{"compound": "Au5Sn on diamond(001)", "method": "r2SCAN meta-GGA", "interface energy [J/m²]": 3.83}
{"compound": "film of Ni₃Sn₄(001) [C2/m] on MgGeAs₂(001) [I4̄2d]", "method": "r2SCAN+rVV10", "shortest distance across [Å]": 2.27, "interface dipole [eV]": -0.14}
{"compound": "film of Cu₂SiSe₃(010) [Cc] on NaMgF₃(001) [Pnma]", "method": "r2SCAN+rVV10", "work of separation [J/m²]": 0.56, "shortest distance across [Å]": 1.76, "interface dipole [eV]": 1.62}
{"compound": "Pt₂Si on a Si(001) substrate, with W segregation", "method": "r2SCAN meta-GGA", "interface energy [J/m²]": 0.85}
{"compound": "interface of AlGaAs (87.5% Al) with AlAsP (68.75% P), (001) orientation, at the in-plane lattice constant of GaAs", "method": "HSE06 + spin-orbit coupling", "electron barrier from the first layer into the second [eV]": -0.380, "hole barrier from the first layer into the second [eV]": 0.296, "calculated first layer's gap [eV]": 1.965, "calculated second layer's gap [eV]": 1.880}
{"compound": "crystalline TiZr deposited on a-HfO₂, with 2 interfacial O atoms per nm²", "method": "r2SCAN meta-GGA", "remark": "a learned potential made the glass", "work function of the parted electrode [eV]": 3.664, "unrelaxed work of separation [J/m²]": 4.126}
{"compound": "BN(110) [F4̄3m] contacted by ScAl₃(110) [Pm3̄m]", "method": "r2SCAN+rVV10 with HSE06 band edges", "remark": "this method failed a lab check: a barrier's change between two metals on one substrate", "electron barrier [eV]": 2.48, "hole barrier [eV]": 3.31}
{"compound": "Hf₂Pd on an AlN(0001̄) substrate", "method": "r2SCAN meta-GGA", "interface energy [J/m²]": 1.86}
{"compound": "Si-terminated W5Si3-type Mo₅Si₃(110)–Ni(111) interface", "method": "r2SCAN+rVV10", "remark": "this method failed its lab check", "work of separation [J/m²]": 4.50, "work of adhesion (at most twice the metal's surface energy) [J/m²]": 4.50, "contact angle [degrees]": 35}
{"compound": "Sc in place of Ni at the interface of NiSi0.5Ge0.5(010) on Si0.5Ge0.5(001)", "system": "1.62×10¹⁴ per cm²", "method": "HSE06 hybrid DFT", "remark": "another sort of site lies lower; a lone dopant may differ; an idealized interface; the same calculation in r2SCAN failed its lab check", "energy relative to the main interface site (in place of Ni, in the second atomic layer of NiSi0.5Ge0.5) [eV]": 0.00, "energy relative to the main interface site (in place of Ge, in the third atomic layer of NiSi0.5Ge0.5) [eV]": 0.18, "energy relative to the main interface site (in place of Ni, in the interior of NiSi0.5Ge0.5) [eV]": 1.55}
{"compound": "Pn-3m SiC2N4(100), distorted by relaxation, on phosphorene", "method": "r2SCAN+rVV10", "remark": "an idealized interface; this method failed its lab check", "inverse interface capacitance with relaxed ions [m²/F]": -3.4, "added equivalent oxide thickness with relaxed ions [Å]": -1.2}
{"compound": "MnW on amorphous HfO2", "method": "r2SCAN meta-GGA", "remark": "a learned potential made the glass; this method failed a lab check: effective work function on HfO₂", "effective work function [eV]": 3.958}